DFT results

Formula	Space group	Functional	Result
monoclinic ThBa2Li2S5	C2/m	r2SCAN+rVV10	mh at 13° to the (001) plane normal 0.39 m₀; hole effective mass along the b axis 4.2 m₀; hole mass 13° off the a-axis 6.7 m₀
Ba7Sr5Mo4N16	P21	r²SCAN	hole effective mass at 6° from the a* axis 4.5 m₀; hole effective mass at 6 degrees from the crystallographic c direction 9.2 m₀; hole effective mass along the b axis 13 m₀
monoclinic UBa2Li2S5	C2/m	r²SCAN	hole effective mass along the b axis 0.84 m₀; hole effective mass along the a axis 9.0 m₀
dittmarite-type KNiPO4·H2O	-	r2SCAN+U	hole effective mass along [001] 6.4 m₀; hole effective mass along the a axis 46 m₀
orthorhombic CrTlKO4	Cmcm	r²SCAN	hole effective mass along [001] 1.2 m₀; hole effective mass along the a axis 8.4 m₀; hole effective mass along the b axis 8.6 m₀
BaV2(P2O7)2	P-1	r2SCAN+U	effective mass of holes at 3° to the b-axis 2.2 m₀; mh at 18° to the (001) plane normal 7.5 m₀
monoclinic TcAgLi2Cl8	C2/m	r²SCAN	hole effective mass along the b axis 0.21 m₀; hole effective mass along [001] 0.64 m₀
sarcopside-type Co3P2O8	-	r2SCAN+U	mh at 14° to the (001) plane normal 5.2 m₀; hole effective mass along the b axis 9.4 m₀; hole mass 14° off the a-axis 12 m₀
orthorhombic C6H4N2O5	P212121	r2SCAN+rVV10	hole effective mass along the a axis 0.64 m₀
orthorhombic SrAlO4B	Pccn	r²SCAN	hole effective mass along [001] 2.3 m₀; hole effective mass along the a axis 3.9 m₀
delafossite ScAgO2	R-3m	r²SCAN	effective mass of holes in the a–b plane 0.82 m₀; hole effective mass along [001] 1.3 m₀
triclinic C4H14MoN2S4	P-1	r2SCAN+rVV10	hole effective mass at 5° from [10−1] 2.8 m₀; hole effective mass at 17° from [101] 8.9 m₀; hole effective mass mh* at 5° from the b* axis 28 m₀
C13H20BrNO4	P-1	r2SCAN+rVV10	effective mass of holes at 5° to the b-axis 13 m₀; mh at 8° to the (001) plane normal 21 m₀
Cs2Cu2Te3	P-1	r2SCAN+rVV10	hole effective mass at 14° from [110] 0.80 m₀; hole effective mass at 8° from [1−10] 1.5 m₀; mh at 4° to the (001) plane normal 5.6 m₀
rhombohedral FeCuF6	R-3	r2SCAN+U	effective mass of holes in the a–b plane 2.6 m₀; hole effective mass along [001] 3.3 m₀
monoclinic Cu4Dy4Rb2S9	C2/m	r²SCAN	hole effective mass along the b axis 0.69 m₀; hole effective mass at 18° from [10−1] 2.0 m₀; hole effective mass at 9° from [101] 2.6 m₀
rhombohedral Bi2Ti3P6O24	R3	r²SCAN	effective mass of holes in the a–b plane 12 m₀; hole effective mass along [001] 28 m₀
Tl2Ba3UO9	P-3m1	r²SCAN	effective mass of holes in the a–b plane 0.98 m₀; hole effective mass along [001] 1.3 m₀
rhombohedral K2SnS6H6	R-3	r2SCAN+rVV10	effective mass of holes in the a–b plane 3.0 m₀; hole effective mass along [001] 1.5 m₀
monoclinic CeNaCsO3	P21/m	r²SCAN	hole effective mass at 9° from the a* axis 2.2 m₀; hole effective mass along the b axis 8.9 m₀; hole effective mass at 9 degrees from the crystallographic c direction 10 m₀
orthorhombic MnLiPO4	Cmcm	r2SCAN+U	hole effective mass along the a axis 3.1 m₀; hole effective mass along the b axis 6.9 m₀; hole effective mass along [001] 8.5 m₀
KMoF4	P-1	r2SCAN+U	hole effective mass along [110] 2.0 m₀
monoclinic Ti3LiO6	Cm	r2SCAN+U	hole effective mass along the b axis 2.5 m₀; hole effective mass at 15° from [10−1] 14 m₀
HgN2Br2	C2/m	r2SCAN+rVV10	hole effective mass along the a axis 0.74 m₀; hole effective mass along the b axis 1.9 m₀; hole effective mass perpendicular to the ab plane 42 m₀